Simulation summary

Calculations on MgCd2ZnTe4 (space group I-4, tetragonal) with r²SCAN+rVV10 yield a c_v at 298 K of 0.233 J g⁻¹ K⁻¹.